Simulation summary

Crystal & Symmetry & Case & Functional & Result \\
\hline
ScNiAlN & P4/nmm & (100) surface, 5.0 Å film & DFT (r2SCAN) & mean distance to the nearest neighbour 2.050 Å; distance between the film's outermost nuclei 3.966 Å; shortest distance between two atoms 1.851 Å \\
(100)-oriented Ag₂Cs₃Cl₃Br₂ surface & I4/mmm, no. 139 & 7.7 Å thick layer & hybrid DFT (HSE06) & mean distance to the nearest neighbour 2.979 Å; distance between the film's outermost nuclei 5.735 Å; shortest distance between two atoms 2.525 Å \\
MnAl2Ge & Cmcm & (001) surface, 11.8 Å film & DFT-PBEsol & mean distance to the nearest neighbour 2.461 Å; distance between the film's outermost nuclei 10.36 Å; shortest distance between two atoms 2.382 Å \\
Ru2NiAl3 & P4/mmm & (110) surface, 8.4 Å film & DFT (r2SCAN) & mean distance to the nearest neighbour 2.503 Å; distance between the film's outermost nuclei 6.355 Å; shortest distance between two atoms 2.414 Å \\
(100)-oriented CdMg₂S₂Se surface & Cmc2₁, no. 36 & 12.3 Å thick layer & hybrid DFT (HSE06) & mean distance to the nearest neighbour 2.441 Å; distance between the film's outermost nuclei 10.72 Å; shortest distance between two atoms 2.355 Å \\
rubidium cadmium zinc sulfide Rb₂CdZn₂S₄ & C2/m, no. 12 & (010) facet, 7.7 Å thick layer & hybrid DFT (HSE06) & mean distance to the nearest neighbour 2.505 Å; distance between the film's outermost nuclei 6.666 Å; shortest distance between two atoms 2.175 Å \\
potassium lithium arsenide KLi₂As & Pmmn, no. 59 & (100) facet, 8.9 Å thick layer & hybrid DFT (HSE06) & mean distance to the nearest neighbour 2.692 Å; distance between the film's outermost nuclei 6.806 Å; shortest distance between two atoms 2.424 Å \\
(110)-oriented half-Heusler IrTiAs surface & - & 6.2 Å thick layer & DFT (r2SCAN) & mean distance to the nearest neighbour 2.489 Å; distance between the film's outermost nuclei 4.382 Å; shortest distance between two atoms 2.434 Å \\
intermetallic Ti₃Sn & - & (110) slab, approx. thickness 10 Å, In instead of the outermost Sn & DFT-PBEsol & mean distance to the nearest neighbour 2.834 Å; height between the outermost atoms 8.558 Å; distance from a replaced site to the nearest atom of the rest of the film 2.944 Å \\
rubidium potassium arsenide RbK₅As₂ & P3m1, no. 156 & (11-20) facet, 8.7 Å thick layer & DFT (r2SCAN) & mean distance to the nearest neighbour 3.354 Å; distance between the film's outermost nuclei 8.600 Å; shortest distance between two atoms 3.225 Å \\
RuNiSi & Pnma & (001) surface, 10.4 Å film & DFT (r2SCAN) & mean distance to the nearest neighbour 2.318 Å; distance between the film's outermost nuclei 9.401 Å; shortest distance between two atoms 2.204 Å \\
(001)-oriented intermetallic Nb₂W₂Mo₃ surface & C2/m, no. 12 & 7.0 Å thick layer & DFT (r2SCAN) & mean distance to the nearest neighbour 2.597 Å; distance between the film's outermost nuclei 5.758 Å; shortest distance between two atoms 2.520 Å \\
chalcopyrite ZnSnN2 & I-42d & (110) surface, 5.0 Å film & hybrid DFT (HSE06) & mean distance to the nearest neighbour 1.958 Å; distance between the film's outermost nuclei 3.511 Å; shortest distance between two atoms 1.900 Å \\
zinc indium fluoride ZnInF₆ & R-3, no. 148 & (11-20) facet, 13.2 Å thick layer & DFT (r2SCAN) & mean distance to the nearest neighbour 1.924 Å; distance between the film's outermost nuclei 13.94 Å; shortest distance between two atoms 1.778 Å \\
vanadium rhodium carbide V₂RhC & R3m, no. 160 & (11-20) facet, 8.5 Å thick layer & DFT (r2SCAN) & mean distance to the nearest neighbour 2.111 Å; distance between the film's outermost nuclei 7.327 Å; shortest distance between two atoms 1.936 Å \\
(101)-oriented intermetallic Zr₄AuGa surface & P4/mcc, no. 124 & 4.2 Å thick layer & DFT (r2SCAN) & mean distance to the nearest neighbour 2.796 Å; distance between the film's outermost nuclei 2.661 Å; shortest distance between two atoms 2.714 Å \\